{"formula": "Y2CuO4", "sg": "I4/mmm", "case": "at 4 GPa", "xc": "DFT-PBE", "remark": "doubtful", "DOS within ~0.2 eV of E_F [states/eV per atom]": 0.096}
{"formula": "CsRbCl2", "sg": "P-3m1", "case": "+2% biaxial strain in the (0001) plane", "xc": "vdW-DF-cx", "mean atomic volume [Å3/atom]": 39}
{"formula": "MnHgTe2", "sg": "#8", "case": "at the lattice parameters of CdMnTe2", "xc": "DFT-HSE06", "largest atomic spin magnetic moment [μB]": 4.417}
{"formula": "w-aluminium nitride", "case": "at the lattice parameters of GaN", "xc": "DFT-PBEsol", "calculated minimum direct band gap [eV]": 3.173, "lab value": "unstrained AlN (P63mc): band gap = 6.28 eV"}
{"formula": "HfTa2Nb2Ge5", "sg": "R3m", "xc": "SCAN", "DOS within ~0.2 eV of E_F [states/eV per atom]": 0.483}
{"formula": "AuAg3In", "sg": "R3m", "case": "+0.75% biaxial strain in the (0001) plane", "xc": "SevenNet-l3i5 (machine-learned potential)", "mean atomic volume [Å3/atom]": 19}
{"formula": "GeSi2O6", "sg": "C2", "xc": "PET-OMAD-S+D3(BJ) (machine-learned potential)", "mean atomic volume [Å3/atom]": 13}
{"formula": "ordered Ga0.5Al0.5N", "sg": "#166", "xc": "rev-vdW-DF2", "remark": "without LO-TO splitting", "maximum zone-center phonon frequency (no LO-TO splitting) [cm^-1]": 670}